Calculations on a (100)-oriented Pd$_{2}$GeSi surface in P2$_{1}$ (thickness t = 14.8 Å) with PBEsol yield a mean distance to the nearest neighbour of 2.469 Å, a distance between the film's outermost nuclei of 13.43 Å and a shortest distance between two atoms of 2.391 Å.